{"formula": "orthorhombic NbOsSi (niobium osmium silicide)", "sg": "Pnma, #62", "case": "(210) surface", "xc": "r²SCAN", "E_vac − EF [eV]": 4.65}
{"formula": "rhombohedral intermetallic MnCo4Al5", "sg": "R-3m, #166", "case": "(11-20) surface", "xc": "r²SCAN", "E_vac − EF [eV]": 4.68}
{"formula": "monoclinic Zr2Mo2C3 (zirconium molybdenum carbide)", "sg": "C2/m, #12", "case": "(31-1) surface", "xc": "r²SCAN", "E_vac − EF [eV]": 3.74}
{"formula": "cubic intermetallic MgTiPd2", "sg": "Fm-3m, #225", "case": "(110) surface", "xc": "r²SCAN", "E_vac − EF [eV]": 4.13}
{"formula": "Sc4ZrN4", "sg": "C2/m", "case": "(001) surface", "xc": "r²SCAN", "E_vac − EF [eV]": 3.41}
{"formula": "rhombohedral intermetallic Hf2TaW3", "sg": "R-3m, #166", "case": "(20-25) surface", "xc": "r²SCAN", "E_vac − EF [eV]": 3.66}
{"formula": "L12 Pt3Sn", "sg": "Pm-3m", "case": "(221) surface", "xc": "r²SCAN", "E_vac − EF [eV]": 4.89}
{"formula": "rhombohedral Ti2TaC2Sb2", "sg": "R-3m, #166", "case": "(0001) surface", "xc": "r²SCAN", "E_vac − EF [eV]": 4.65}
{"formula": "cubic intermetallic ZrIr2Zn", "sg": "Fm-3m, #225", "case": "(331) surface", "xc": "r²SCAN", "E_vac − EF [eV]": 4.35}
{"formula": "tetragonal intermetallic TaNb2Bi", "sg": "P4/nmm, #129", "case": "(001) surface", "xc": "r2SCAN+rVV10", "E_vac − EF [eV]": 4.09}
{"formula": "tetragonal BaSr2RhBO2N", "sg": "P4/nmm, #129", "case": "(001) surface", "xc": "r2SCAN+rVV10", "E_vac − EF [eV]": 1.50}
{"formula": "trigonal intermetallic RuIr2Zn9", "sg": "P-3m1, #164", "case": "(0001) surface", "xc": "r²SCAN", "E_vac − EF [eV]": 4.21}